First-principles data

Formula	Space group	Case	Theory	Calculated band gap [eV]
InGaAl2N4	Pm	+1.5% shear strain between [001] and [010]	HSE06@PBE	2.73
Pt₃SSe₅	P3m1, no. 156	+1% (0001) biaxial strain	PBE+D3(BJ)	0.00